First-principles data

crystal; symmetry; functional; result
Cd₅MgAs₂Cl₆; P-3m1; r²SCAN+rVV10 shifted to the HSE06 gap; "optical absorption edge at 1 μm⁻¹ (direct transitions only) 2.85 eV; calculated energy difference ΔE (absorption onset minus band gap) 0.16 eV; optical absorption edge at 10 μm⁻¹ (direct transitions only) 3.82 eV; direct absorption coefficient at 589 nm 0.00 per μm; maximum theoretical PV efficiency for a 0.5-micrometer-thick absorber (direct absorption only) 5.8 %"
Li₂ScAlS₄ (lithium scandium aluminum sulfide); Imma; DFT (r2SCAN); "electron DOS effective mass 0.89 m_e; CB effective density of states at 300 K 2.1e+19 cm^-3; energy separation between the two lowest conduction bands 0.01 eV; valence-band hole effective mass 0.93 m_e; hole DOS effective mass 1.7 m_e; effective valence band density of states (300 K) 5.8e+19 cm^-3"